r²SCAN+rVV10 run on Cu_4 cluster on NH2/H-terminated Si(100)-(2×1) (one NH2 and one H per dimer, all NH2 on the same side of the dimer row), lowest-lying isomer found, unreacted with the support (remark: this method missed its lab check; an atom lies within the surface; includes a change of depth between the clusters; rests on an intact structure that is metastable against reacting with the surface) finished: binding energy relative to separate adsorbed clusters of 2 and 2 atoms (positive if bound) = 0.88 eV